a Li2O(111) [Fm-3m]/BAs(111)A [F-43m] heterostructure, coincidence cell 2 was studied in r2SCAN+rVV10 with HSE06 band edges, where its VBO (film relative to the substrate) equals -4.84 eV and its CBO (film relative to the substrate) equals 0.0769 eV. Within r2SCAN+rVV10 with HSE06 band edges, a WS2(0001) [P6_3/mmc]/CuBSe2(101) [I-42d] heterostructure is found to have a VBO (film relative to the substrate) of -0.475 eV and a CBO (film relative to the substrate) of -1.32 eV. a BaZnO2(0001) [P3_121]/Al4C3(0001) [R-3m] heterostructure, coincidence cell 2 was studied in r2SCAN+rVV10 with HSE06 band edges, where its VBO (film relative to the substrate) equals -1.64 eV and its CBO (film relative to the substrate) equals 0.201 eV. Within r2SCAN+rVV10 with HSE06 band edges, I-42m Cu2ZnGeS4(001) on Fd-3m Si(110), fit 3 is found to have a VBO (film relative to the substrate) of 0.000194 eV and a CBO (film relative to the substrate) of 0.546 eV. a Cu2ZnGeS4(001) [I-42m]/Bi2TeO6(010) [Cmce] heterostructure was studied in r2SCAN+rVV10 with HSE06 band edges, where its VBO (film relative to the substrate) equals 1.87 eV and its CBO (film relative to the substrate) equals 0.561 eV. a La2O2Te(102) [I4/mmm]/GaAs(100) [F-43m] heterostructure, coincidence cell 4 was studied in r2SCAN+rVV10 with HSE06 band edges, where its VBO (film relative to the substrate) equals -0.603 eV and its CBO (film relative to the substrate) equals 0.708 eV. P-3m1 CaCd2P2(0001) on P63/mmc MoTe2(0001) was studied in r2SCAN+rVV10 with HSE06 band edges, where its VBO (film relative to the substrate) equals 0.718 eV and its CBO (film relative to the substrate) equals 1.13 eV. an InP(110) [F-43m]/InAs(110) [F-43m] heterostructure was studied in r2SCAN+rVV10 with HSE06 band edges, where its VBO (film relative to the substrate) equals -0.451 eV and its CBO (film relative to the substrate) equals 0.640 eV. When the interface of InP with InAs is measured, the conduction band offset is 0.5 eV (InP's edge is the higher). a PbO(100) [Pbcm]/Al2O3(0001) [R-3c] heterostructure was studied in r2SCAN+rVV10 with HSE06 band edges, where its VBO (film relative to the substrate) equals 0.776 eV and its CBO (film relative to the substrate) equals -4.52 eV. Within r2SCAN+rVV10 with HSE06 band edges, a ZnSe(110) [F-43m]/Si3N4(10-10) [P6_3/m] heterostructure is found to have a VBO (film relative to the substrate) of 0.846 eV and a CBO (film relative to the substrate) of -2.60 eV. Pnma GeS(100) on F-43m InAs(110) was studied in r2SCAN+rVV10 with HSE06 band edges, where its VBO (film relative to the substrate) equals 0.0430 eV and its CBO (film relative to the substrate) equals 1.44 eV. a Rb2HgO2(001) [I4/mmm]/BN(0001) [P6_3/mmc] heterostructure was studied in r2SCAN+rVV10 with HSE06 band edges, where its VBO (film relative to the substrate) equals 2.85 eV and its CBO (film relative to the substrate) equals 0.728 eV. Within r2SCAN+rVV10 with HSE06 band edges, a HfPdSn(100) [F-43m]/BaSnO3(100) [Pm-3m] heterostructure is found to have a VBO (film relative to the substrate) of 2.90 eV and a CBO (film relative to the substrate) of 0.894 eV. a SiC(110) [F-43m]/Sr2GeSe4(100) [Ama2] heterostructure was studied in r2SCAN+rVV10 with HSE06 band edges, where its VBO (film relative to the substrate) equals 0.169 eV and its CBO (film relative to the substrate) equals -0.240 eV. Within r2SCAN+rVV10 with HSE06 band edges, a GaN(10-10) [P6_3mc]/BeSiN2(010) [Pna2_1] heterostructure is found to have a VBO (film relative to the substrate) of 0.711 eV and a CBO (film relative to the substrate) of -2.59 eV. a ZrS2(0001) [P-3m1]/SrS2(001) [I4/mcm] heterostructure, coincidence cell 2 was studied in r2SCAN+rVV10 with HSE06 band edges, where its VBO (film relative to the substrate) equals -0.110 eV and its CBO (film relative to the substrate) equals -0.814 eV. Within r2SCAN+rVV10 with HSE06 band edges, a GaSb(110) [F-43m]/SrIn2P2(10-10) [P6_3/mmc] heterostructure is found to have a VBO (film relative to the substrate) of -0.273 eV and a CBO (film relative to the substrate) of -0.661 eV. P21/m TiS3(101) on I4/mmm Bi2O2Se(101), fit 2 was studied in r2SCAN+rVV10 with HSE06 band edges, where its VBO (film relative to the substrate) equals -0.446 eV and its CBO (film relative to the substrate) equals -0.308 eV. a MgSe(100) [Fm-3m]/BaO(100) [Fm-3m] heterostructure was studied in r2SCAN+rVV10 with HSE06 band edges, where its VBO (film relative to the substrate) equals 2.52 eV and its CBO (film relative to the substrate) equals 1.83 eV. F-43m CdTe(110) on F-43m BAs(100), fit 2 was studied in r2SCAN+rVV10 with HSE06 band edges, where its VBO (film relative to the substrate) equals -0.402 eV and its CBO (film relative to the substrate) equals -0.865 eV. R-3c InF3(10-14) on F-43m InAs(110) was studied in r2SCAN+rVV10 with HSE06 band edges, where its VBO (film relative to the substrate) equals -5.46 eV and its CBO (film relative to the substrate) equals 0.686 eV. a PbF4(001) [I4/mmm]/LiCoO2(10-14) [R-3m] heterostructure was studied in r2SCAN+rVV10 with HSE06 band edges, where its VBO (film relative to the substrate) equals -1.67 eV and its CBO (film relative to the substrate) equals -2.17 eV. a RbSmS2(0001) [R-3m]/MoTe2(0001) [P6_3/mmc] heterostructure was studied in r2SCAN+rVV10 with HSE06 band edges (remark: 4f levels left out), where its VBO (film relative to the substrate) equals 0.709 eV and its CBO (film relative to the substrate) equals 2.59 eV. Within r2SCAN+rVV10 with HSE06 band edges, a BeTe(110) [F-43m]/LaScO3(100) [Pnma] heterostructure is found to have a VBO (film relative to the substrate) of 3.09 eV and a CBO (film relative to the substrate) of -0.365 eV. a Na2S5(011) [Pnma]/MgTiO3(10-14) [R-3] heterostructure was studied in r2SCAN+rVV10 with HSE06 band edges, where its VBO (film relative to the substrate) equals 2.34 eV and its CBO (film relative to the substrate) equals -0.142 eV. Within r2SCAN+rVV10 with HSE06 band edges, a PbTiO3(100) [Pm-3m]/YOF(0001) [R-3m] heterostructure is found to have a VBO (film relative to the substrate) of 1.22 eV and a CBO (film relative to the substrate) of -2.74 eV. Fddd Sc2Se3(001) on Fd-3m Si(110), fit 2 was studied in r2SCAN+rVV10 with HSE06 band edges, where its VBO (film relative to the substrate) equals -0.714 eV and its CBO (film relative to the substrate) equals -0.580 eV. Fm-3m CaSe(100) on Fm-3m MgS(100) was studied in r2SCAN+rVV10 with HSE06 band edges, where its VBO (film relative to the substrate) equals 1.03 eV and its CBO (film relative to the substrate) equals 0.0378 eV. I4/mmm Ba4Sb2O(101) on P21/c BaO2H2(10-1) was studied in r2SCAN+rVV10 with HSE06 band edges, where its VBO (film relative to the substrate) equals 3.89 eV and its CBO (film relative to the substrate) equals -1.64 eV. Within r2SCAN+rVV10 with HSE06 band edges, a Ca3GeO(110) [Imma]/MgAl2C2(0001) [P-3m1] heterostructure is found to have a VBO (film relative to the substrate) of 0.937 eV and a CBO (film relative to the substrate) of -0.980 eV. Within r2SCAN+rVV10 with HSE06 band edges, a Li2Se(110) [Fm-3m]/Cu2GeS3(010) [Cc] heterostructure is found to have a VBO (film relative to the substrate) of -1.14 eV and a CBO (film relative to the substrate) of 1.30 eV. Within r2SCAN+rVV10 with HSE06 band edges, an InAs(110) [F-43m]/CaTe(100) [Fm-3m] heterostructure is found to have a VBO (film relative to the substrate) of 0.107 eV and a CBO (film relative to the substrate) of -1.63 eV.